Computed values

Ba3CoTa2O9 (P-3m1) / r2SCAN+U / electron mass (in the ab plane): 1.0 m_e / electron mass (along c): 1.3 m_e
InVO4 (I41/amd) / r2SCAN meta-GGA / electron mass (in the ab plane): 4.7 m_e / electron mass (along c): 2.2 m_e
K6Cd2O5 (Cm, no. 8) / r2SCAN meta-GGA / electron mass (along [10−1]): 0.47 m_e / electron mass (along b): 0.50 m_e / electron mass (along [101]): 0.63 m_e
Sr2EuV2O8 (R-3m, no. 166) / r2SCAN meta-GGA / electron mass (in the ab plane): 2.1 m_e / electron mass (along c): 2.4 m_e
TlPdF6 (P-1) / r2SCAN meta-GGA / electron mass (at 8° from the normal to the ab plane): 1.4 m_e / electron mass (at 6° from a): 2.4 m_e / electron mass (at 20° from the normal to the ac plane): 3.0 m_e
C18H16Cl2 (P-1, no. 2) / r2SCAN+rVV10 / electron mass (at 8° from a): 2.1 m_e / electron mass (at 9° from [01−1]): 5.2 m_e / electron mass (at 12° from [011]): 19 m_e
Bi4Sb2S9 (C2/c, no. 15) / r2SCAN+rVV10 / electron mass (along b): 0.17 m_e / electron mass (at 7° from [10−1]): 0.43 m_e / electron mass (at 23° from a): 0.95 m_e
C8H18N2O4 (P-1) / r2SCAN+rVV10 / electron mass (at 16° from [1−11]): 1.7 m_e / electron mass (at 13° from [111]): 2.9 m_e / electron mass (at 22° from a): 7.3 m_e